Calculated properties

Q: What does DFT (PBE) give for orthorhombic SnGeO4 (Cmmm)?
A: The K_0 is 188 GPa.

Q: What does DFT (PBEsol) give for the (110) surface of NbW2CrP2 (P4mm) (4.5 Å film) (remark: doubtful)?
A: The electronic DOS in a window of about ±0.2 eV centered on the Fermi energy is 0.652 states/eV per atom.